With HSE06, we obtain for In substituting for Sr (9-fold site) in Sr2BN2F [Pnma] (1 in 16) a computed widest gap near the Fermi level of 1.576 eV, a computed gap between filled and empty levels of 1.470 eV, a net spin moment of the cell of 1 μB and a largest spin moment on one atom of 0.160 μB.